Calculated properties

According to r²SCAN + Boltzmann transport with a constant mean free path, rhombohedral La2CCl (R-3m) (relaxed using the r2SCAN functional) (remark: this method missed its lab check; so anisotropic that a polycrystal's value can lie far from the mean) has a weak-field ordinary Hall coefficient at 295 K with the magnetic field along the a axis of -2.93 ×10⁻¹⁰ m³/C, a low-field ordinary Hall coeff. (295 K, B ∥ c, n-type negative) of -4.84 ×10⁻¹⁰ m³/C and an ordinary ⟨RH⟩ (295 K, B → 0, orientation average) of -3.57 ×10⁻¹⁰ m³/C.

At the ωB97M-V/SMD//B3LYP-D4 with no outer waters and a literature proton hydration energy level, the aqueous equilibrium [VO2Cl(H2O)3] ⇌ [VO2Cl(OH)]⁻ + 2 H2O + H⁺ (remark: this method missed its lab check; the method's mean absolute error on like measurements is 4.1 log units) shows a pKa value at 25 °C of -7.3 and a standard Gibbs energy of reaction (ΔrG°) at 25 °C of -41.6 kJ mol⁻¹.